Task: estimate the r²SCAN result for Hg4RbCs3 [P1].
Answer: mean distance from Rb to its 13 nearest neighbours 4.230 Å

Task: estimate the r²SCAN result for a neutral vacant Co site (Va_{Co}) in Co4TaZr [F-43m] (24-atom supercell, referenced to the pure elements).
Answer: formation energy 2.2 eV

Q: What does HSE06 give for In substituting for Cd in Rb2CdSbH [P21/m] (1 in 6)?
A: The lattice constant a is 7.534 Å, the lattice constant b is 4.755 Å, the lattice constant c is 10.69 Å, the mean distance from the doped site to its nearest neighbour is 1.880 Å and the change in volume per atom is 1.719 %.

Q: What does PBEsol give for Cd substituting for Ag in Ba2AgZn3 [Fmmm] (1 in 4)?
A: The density of states within about 0.4 eV of the Fermi level is 0.700 states/eV per atom.

Q: What does r2SCAN+D3(BJ) give for a neutral F interstitial (F_{i}) in BiSF [Pnma] (24 atoms per supercell)?
A: The largest shift of a host atom is 1.603 Å.

Q: What does BLYP give for neutral antisite As on the P sublattice (As_{P}) (site 1 of 2) in In2PAs [Cm] (32-atom supercell, referenced to the pure elements) (remark: doubtful: it includes the strain energy of another functional's geometry)?
A: The formation energy is 0.2 eV.

Task: estimate the HSE06 result for the HfFr4Te4 (110) surface [I-42m] (10.9 Å thick layer).
Answer: calculated smallest direct gap 2.644 eV

Task: estimate the PBEsol result for a slab model of the (110) surface of Zn2AuZr (~9 Å thick, outermost Zn replaced by Cd).
Answer: mean distance to the nearest neighbour 2.755 Å, height between the outermost atoms 8.502 Å and distance from a replaced site to the nearest atom of the rest of the film 2.940 Å

Q: What does BEEF-vdW give for the (100) surface of Au8Ga3Sn2 [C2/m] (20.0 Å film) (remark: doubtful: it includes the strain energy of another functional's geometry)?
A: The surface energy is 0.6 J/m².

Task: estimate the r²SCAN result for a neutral vacant O site (Va_{O}) in HfPbO3 [R3m] (35 atoms per supercell).
Answer: mean outward shift of the defect site's first shell of neighbours 0.174 Å and largest shift of a host atom 0.421 Å

Q: What does r²SCAN give for Sb at the Te position (Sb_{Te}) in BiCa4Te2Br [I4/mmm] (1 out of 10)?
A: The calculated widest gap near the Fermi level is 1.361 eV and the calculated gap between filled and empty levels is 0.000 eV.

Task: estimate the r²SCAN result for Ge at the As position (Ge_{As}) in Ag3AsSe4 [P-43m] (1 out of 4).
Answer: density of states within about 0.4 eV of the Fermi level 0.432 states/eV per atom